First-principles data

With r2SCAN meta-GGA, we obtain for ReTiS2Se2 (space group #156) (remark: doubtful) a density of states N(E) averaged over approximately E_F ± 0.4 eV of 0.453 states/eV per atom and a spin polarization around the Fermi energy of 33.04 %.